rutile TiO2, (110) film clamped to the lattice of IrO2, space group Cmm2, the ideal rutile cell's axes a ≤ b, single domain at 0 K and fixed strain / PBEsol (remark: the same calculation in r2SCAN+rVV10 missed its lab check; the cell is polar, so this may be a frozen ferroelectric's response; undoped rutile TiO2 comes out much too soft) / static relative permittivity ε_r (lowest principal value): 41.3 / second-largest eigenvalue of the total (electronic + ionic) dielectric tensor: 65.8 / static dielectric constant ε_s (largest principal component): 83.0